Simulation summary

Calculations on hexagonal In2Ni3Cu (space group No. 187) with GGA-PBE yield a formation energy of -0.03 eV/atom. With GGA-PBE, we obtain for ScAl2Sb3 (space group P-6m2) (remark: doubtful: it includes the strain energy of another functional's geometry) a formation energy of -0.22 eV/atom.